* Mo7Co6 (space group R-3m): MACE-MPA-0 (machine-learned potential) bulk modulus 227 GPa
* ScCo2Al5 (space group I4/mmm): PET-OMat-S (machine-learned potential) bulk modulus 107 GPa
* CaAuZn3 (space group I4mm): PET-OMat-S (machine-learned potential) bulk modulus 59 GPa
* Ag5Au3 (space group P4/mmm): EAM (force field) bulk modulus 116 GPa